First-principles data

Formula	Case	Functional	Remark	Result
homogeneous gas reaction in which InH(CH3)2 and BH3 swap ligands to yield InH2(CH3) and BH2CH3	-	PBE0-D3(BJ)//ωB97X-D3(BJ)	not checked against measurements	reaction enthalpy at 298 K -39.6 kJ/mol
In-Ga-Zn oxide (amorphous, 2:3:1 metal atomic ratio)	H atom (neighbours Ga at 1.54 Å (which has 3 O); nearest O at 2.56 and 2.59 Å) at an O vacancy holding one H (charge -1; as H on metal; the missing O was bonded to 1 In and 2 Ga; nearest metals Ga at 1.7 Å, In at 1.8 Å, Ga at 2.1 Å, Ga at 3.0 Å and Ga at 3.5 Å)	HSE06 on r2SCAN geometries	such values missed their lab check, which had only other elements; a learned potential made the glass; the structure isn't a minimum in HSE06; metals trap two of the electrons, and in HSE06 such forms are almost never as stable as charge +1; includes a lasting rearrangement of the glass	quadrupole coupling C_Q of ²H 0.083 MHz; field-gradient asymmetry η 0.03
bixbyite indium(III) oxide	nitrogen–vacancy defect pair (N_{O}–V_{In}), In site with O coordination number 6 and average bond distance 2.19 Å, supercell moment 0 μB for charge +2, 1 μB for charge +1	HISS + one-dimensional multiphonon theory with HSE06 coupling	it has rearranged away from the named sites; one charge is never the lowest (negative U); other routes probably dominate; such values missed their lab check badly, and real capture can be far faster	direct multiphonon capture cross-section at 300 K (electron capture at charge +2) 2.8e-16 cm²
amorphous Ga2O3 (a-Ga2O3)	undefected	r²SCAN	such values missed their lab check; a learned potential made the glass	mean size of the quadrupole coupling C_Q of ¹⁷O (mean over 8 quenched samples) 5.13 MHz; mean size of the quadrupole coupling C_Q of ¹⁷O (lowest of 8 quenched samples) 4.98 MHz; mean size of the quadrupole coupling C_Q of ¹⁷O (highest of 8 quenched samples) 5.27 MHz; scatter (1σ) of the mean size of the quadrupole coupling C_Q of ¹⁷O (over 8 quenched samples) 0.09 MHz; mean size of the quadrupole coupling C_Q of ⁷¹Ga (mean over 8 quenched samples) 16.6 MHz; mean size of the quadrupole coupling C_Q of ⁷¹Ga (lowest of 8 quenched samples) 16.0 MHz